formula; system; method; remark; s-orbital spin population in the atom's PAW sphere [electrons]; p-orbital spin population in the atom's PAW sphere [electrons]; l = 2 spin population in the atom's PAW augmentation sphere [electrons]
amorphous InGaZnO4 (cooled at 270 K/ps); "In atom (neighbours O at 2.07, 2.10, 2.13, 2.13 and 2.17 Å; nearest metal Ga at 3.10 Å; 5.12 Å from the defect) at an O vacancy holding one H (charge 0; as H on metal; the missing O was bonded to 1 In, 1 Ga and 2 Zn; nearest metals Ga at 1.8 Å, Zn at 1.9 Å, Zn at 2.2 Å, In at 2.4 Å and Zn at 3.4 Å)"; LAK on r2SCAN geometries; "a learned potential made the glass; it may ionize in a larger cell; this form is never the stable one in HSE06"; 0.004; 0.001; 0.001